gas-phase ligand exchange via proton transfer HfCl<sub>4</sub> + CH<sub>3</sub>CH(CH<sub>3</sub>)OH → Hf(CH<sub>3</sub>CH(CH<sub>3</sub>)O)Cl<sub>3</sub> + HCl / PBE0-D3(BJ)//ωB97X-D3(BJ) (remark: the same calculation in ωB97M-V missed its lab check on transition metals' reaction enthalpies) / ΔH<sub>r</sub>(T = 298 K): -7.0 kJ mol⁻¹
homogeneous gas reaction in which SiHCl<sub>3</sub> and SiH<sub>4</sub> swap ligands to yield SiH<sub>2</sub>Cl<sub>2</sub> and SiH<sub>3</sub>Cl / PBE0-D3(BJ)//ωB97X-D3(BJ) (remark: not checked against measurements) / ΔH<sub>r</sub>(T = 298 K): 7.7 kJ mol⁻¹
homogeneous gas reaction in which WHCl<sub>4</sub> and SiH<sub>4</sub> swap ligands to yield WH<sub>2</sub>Cl<sub>3</sub> and SiH<sub>3</sub>Cl / ωB97M-V//ωB97X-D3(BJ) (remark: not checked against measurements; a structure keeps a stray imaginary mode; strong spin-orbit coupling is left out) / ΔH<sub>r</sub>(T = 298 K): -15.4 kJ mol⁻¹ / ΔG<sub>rxn</sub> (100 °C, 1 bar): -25.6 kJ mol⁻¹ / ΔG<sub>rxn</sub> (200 °C, 1 bar): -28.4 kJ mol⁻¹ / ΔG<sub>rxn</sub> (300 °C, 1 bar): -31.1 kJ mol⁻¹ / ΔG<sub>rxn</sub> (400 °C, 1 bar): -33.9 kJ mol⁻¹
reaction Rh(acac)(cod)(g) + SiH<sub>2</sub>Cl<sub>2</sub>(g) → Rh(SiHCl<sub>2</sub>)(cod)(g) + Hacac(g), Hacac: acetylacetone (enol), acac: acetylacetonate, cod: 1,5-cyclooctadiene / PBE0-D3(BJ)//ωB97X-D3(BJ) (remark: not checked against measurements; an atom bridges the metal and another atom in the product) / ΔH<sub>r</sub>(T = 298 K): 77.1 kJ mol⁻¹